Simulation summary

| Formula | Symmetry | Case | Functional | Remark | Result |
|---|---|---|---|---|---|
| amorphous HfO2 with 6.7 F per nm² | - | inhibitor layer of (dimethylamino)trimethylsilane (bound by SiMe3(NMe2) + F* → C2H6N* + SiC3H9F), 1.19 nm² cell | optB88-vdW//r²SCAN+rVV10 | r2SCAN+rVV10 missed its lab check on layers' densities and losses; one patch of a glass that a learned potential made; the slab has a lower form; this layer may not form | mean reaction energy of the molecules added between 0 and 0.8 per nm² -0.39 eV; mean reaction energy of the molecules added between 0.8 and 1.7 per nm² -0.12 eV |
| face-centered cubic platinum | - | substitutional cadmium (CdPt) | DFT-PBEsol | this method missed its lab check | V_rel 2.6 Å^3; dE_f/dε for biaxial strain in the (111) plane, tension positive -37 meV/%; dE_f/dε (uniaxial stress ∥ [100], tensile ε > 0) -8 meV/% |
| alpha-aluminum(III) oxide | R3̄c | carbon atom occupying an aluminum lattice site (CAl), charge +3, C1 but nearly C3 symmetry | DFT-r2SCAN | - | mean C–O distance (defect C to 3 O neighbours) 1.298 Å; net spin magnetic moment 2 μ_B |
| neutral Ru atom interacting with a neutral Pb atom in vacuum | - | lowest electronic state found, head-on collision, by centre-of-mass energy | scalar-relativistic MP2 | not checked against measurements; lacks spin-orbit coupling, which matters here; less sure, as one determinant describes the pair poorly | distance of closest approach at 30 eV 1.520 Å |
| o-Hf₀.₅Zr₀.₅O₂ (Pca2₁, polar) | - | (011) film at +1% biaxial strain, one quasi-random Hf16Zr16O64 cell | DFT-PBEsol | not checked against measurements | unit-cell dimension a 5.295 Å; cell length b 5.035 Å; unit-cell parameter c 5.064 Å |
| CH₃CH₂CHC/Ir(111) adsorption system | - | - | rev-vdW-DF2 | this method missed its lab check | formation energy relative to CH₄(g) and H₂(g) 2.26 eV |
| one Zn atom on free-standing monolayer 1H-WS2 with a vacancy of one W and three of its S neighbours (cut from the upper face) | - | where it lands from above, in a periodic sheet of 77 atoms | r²SCAN+rVV10 | - | highest occupied molecular orbital (HOMO) energy with respect to the vacuum on the atom's side of the sheet -5.73 eV; lowest unoccupied level relative to vacuum on the atom side -5.08 eV |
| Si-doped, O-deficient polar orthorhombic Pca2_1 HfO₂ with Si on 6.25% of cation sites and uncompensated vacancies on 3.12% of O sites | - | stress-free, one quasi-random Hf30Si2O62 cell, single domain, axis 1 the long one and 3 along the polarization as counted from fluorite | DFT (LDA) | not checked against measurements | piezoelectric modulus e33 -1.70 C/m2; piezoelectric modulus e31 -0.93 C/m2; piezoelectric modulus e32 -1.00 C/m2; piezoelectric modulus e15 -0.08 C/m2; piezoelectric modulus e24 0.86 C/m2 |
| C | Fd-3m | interstitial C, in its lowest form at each charge | DFT-r2SCAN | the spin is unsure | charge-state transition level (0/-) referenced to the VBM 3.68 eV; pressure coefficient of the energy separation from the VBM up to the (0/-1) level 2 meV/GPa; shift per unit pressure of the (0/-1) trap depth measured from the conduction band edge, E_C − E_T 3 meV/GPa |
| gas-phase dissociative electron attachment e⁻ + 1-C4F8 → CF2CFCF2 + CF3⁻ | - | parent molecule: octafluoro-1-butene | PBE0-D3(BJ)//ωB97X-D3(BJ) | not checked against measurements | thermodynamic threshold energy at 0 K 1.87 eV |
| amorphous InGaZnO₄ with 6.9×10¹⁴ OH/cm² | - | reaction MoO2Cl2 → MoO2Cl* + Cl* at a full inhibitor layer of butanethiol (bound by BuSH + OH* → C4H9S* + H2O; 5.2 per nm²), 1.16 nm² cell | optB88-vdW//r²SCAN+rVV10 | not checked against measurements; an unconfirmed saddle; one patch of a glass that a learned potential made; the slab has a lower form | E_TS − E(separated reactants) 0.22 eV; activation barrier from the adsorbed state 0.76 eV |
| the gas-phase dissociative electron attachment e⁻ + CHClI → CHCl⁻ + I | - | - | PBE0-D3(BJ)//ωB97X-D3(BJ) | not checked against measurements | thermodynamic threshold energy at 0 K 1.32 eV |
| Ge1 Si1 | F4̄3m | Si recoil, bonded to 4 Ge, 144-atom cell at 0 K, kicked along [1 1 0.17], 28° from pointing at a bonded neighbour, on a line that passes 0.5 Å from the Si atom 3.9 Å ahead, one trajectory after a recoil of 22.6 eV | r²SCAN molecular dynamics | - | number of surviving Ge vacancies 0.00; number of surviving Si vacancies 0.00; number of surviving interstitials, off-site atoms and antisites 4; like-atom replacement count 0.00; final PKA distance d_final from its starting site 4.4 Å |
| amorphous InGaZnO_x (In/Ga/Zn molar ratio 3/1/2) | - | O atom (bonded to 3 In; to 4 In without the defect; 3.62 Å from the defect) at an O vacancy (charge 0; the missing O was bonded to 3 In; nearest metals In at 1.8 Å, In at 1.8 Å, In at 2.1 Å, Ga at 3.6 Å and Zn at 3.7 Å) | HSE06 on r²SCAN geometries | such values missed their lab check; a learned potential made the glass | NQCC C_Q for ¹⁷O 3.22 MHz |
| bare Cu(111) | - | surface Cu atom (bonded to 9 Cu, and to Ge of the adsorbate; level with the adsorbate-free surface's top heavy atom; one of 2 alike) beside intact adsorbed Ge2H6, coverage 1.14 per nm² | r²SCAN ΔSCF on r²SCAN+rVV10 geometries | its lab check passed, but had no case like this; partly dissociated, with a bond stretched by over 18%; at best metastable, as a reacted form is lower | Cu 2p3/2 binding energy (referenced to the Fermi level, calibrated to one measured line) 932.62 eV; Cu 2p3/2 core-level shift with respect to the substrate line -0.18 eV; initial-state contribution to the Cu 2p3/2 core-level shift relative to the substrate peak -0.33 eV; ΔBE_final(Cu 2p3/2) vs. substrate peak 0.15 eV |
| elementary step AlH₃I* + TiI₃* → TiHI₃* + AlH₂I* on the Al-terminated (110) surface of γ-TiAl | - | - | rev-vdW-DF2 | the saddle is only one stage's, and another may be higher; DFT didn't follow the whole path | TS Al···H distance (bond cleavage) 2.70 Å; r(H···Ti) of the newly forming bond in the transition structure 2.02 Å; ν‡ (magnitude of the imaginary frequency, fixed slab) 242 cm^-1; net QTAIM charge on the adsorbate in the transition state -2.79 e; ZPE difference between transition state and initial state -0.07 eV |